MnP-type NiSi (space group Pnma), (001) surface, 5.5 Å film by r2SCAN => calculated band gap Eg 0.00 eV [experiment: bulk NiSi (Pnma): band gap 0 eV (metallic, no gap)]
BaSi2(11-20) slab (space group P6/mmm), t_film = 10.3 Å by PW91 => workfunction 3.07 eV
Ge3N4 (space group P31c), S substitutional on N (site 3 of 4), substitution level 1/16 by PBEsol => substitution energy 2.45 eV
ordered LiTa0.5Nb0.5O3 (space group R3) by HSE06@PBE => calculated band gap Eg 5.46 eV
Ni3Sc (space group Pm-3m), Co substitutional on Ni, Co doping level: 16.7% by PBEsol => N(E) within ~0.4 eV of EF 1.018 states/eV per atom, spin polarisation in the vicinity of the Fermi level -45.02 %, total spin magnetic moment of the cell 2.058 Bohr magnetons, largest on-site spin moment 1.099 Bohr magnetons
zinc-blende SiGe (space group F-43m), (110) surface, 9.8 Å film, hydrogen-capped by LDA => calculated band gap Eg 0.98 eV [experiment: Si0.5Ge0.5 (alloy, amorphous): optical gap 1.43 eV (film, hydrogenated a-Si,Ge:H, about 50 at.% Ge, magnetron sputtered, Tauc plot)]
ordered Zr0.25Ti0.75N(110) slab (space group P4/mmm), t_film = 4.3 Å by PBEsol => surface energy per unit area 1.51 J/m2
ordered Mo0.75W0.25O3 (space group Im-3m) by CHGNet 0.3.0 (machine-learned potential) => volume 14.3 Å³ per atom
MoHfN2O2 (space group C2/m) by PBEsol => calculated minimum direct band gap 1.036 eV
AlInZn3O6 (space group R3m), neutral O self-interstitial, 33 atoms per supercell, pure elements as reference by PBEsol => defect formation enthalpy ΔHf 1.67 eV
PtTiSi (space group F-43m) by PBE => a 5.897 angstrom, mass density 8.781 g/cm3, mean nearest-neighbor separation 2.553 angstrom, average distance between Pt and its 8 nearest neighbours 2.553 angstrom
PbAu2Ca2(100) slab (space group P4/mbm), t_film = 11.9 Å by PBEsol+D3(BJ) => workfunction 2.95 eV
ordered CaInSb0.5As0.5 (space group Pm) by PET-OMAD-S (machine-learned potential) => volume 28.5 Å³ per atom
VTaN(100) slab (space group P4/nmm), t_film = 7.6 Å by PBEsol => N(E) within ~0.2 eV of EF 0.749 states/eV per atom
Ta2O5 (space group Cmmm) by LDA => calculated band gap Eg 2.07 eV [experiment: Ta2O5 (phase not stated): band gap 3.9 eV]
WMoGeSi3 (space group Amm2), (010) surface, 9.1 Å film by PBEsol => mean nearest-neighbor separation 2.534 angstrom, separation of the film's two opposite outermost atomic planes 7.256 angstrom, shortest interatomic distance 2.495 angstrom
WSiGe (space group Pmmn) by r2SCAN => N(E) within ~0.4 eV of EF 0.159 states/eV per atom
AgAu6(001) slab (space group C2/m), t_film = 19.1 Å by PBE+D3 (remark: doubtful: it includes the strain energy of another functional's geometry) => surface energy per unit area 1.69 J/m2
MoSiC2 (space group P63mc) by r2SCAN => formation energy 0.23 eV/atom
cubic CsO4Cl by PBEsol => formation energy -0.70 eV/atom [experiment: CsO4Cl (orthorhombic, Pnma): formation enthalpy -103.86 kcal/mol (298 K)]
V2CdO6(010) slab (space group C2/m), t_film = 7.2 Å by HSE06 => electron affinity χ 4.23 eV
NbHfBa2O6 (space group P4/mmm), neutral O vacancy (next to 1 Hf and 1 Nb), 30 atoms per supercell, pure elements as reference by PBEsol => defect formation enthalpy ΔHf 6.53 eV
Al5NbTi2 (space group Pmm2), neutral Al vacancy (site 3 of 5), biaxially strained by -3% in the (100) plane (tetragonal {100}), cell of 32 atoms by PBE => average displacement of first-nearest-neighbor atoms away from the defect site -0.031 angstrom, maximum atomic displacement in the host lattice 0.071 angstrom
HfO2(100) slab (space group P42/nmc), t_film = 9.0 Å by revTPSS => electron affinity χ 1.72 eV [experiment: HfO2 (phase not stated): electron affinity 2.7 eV]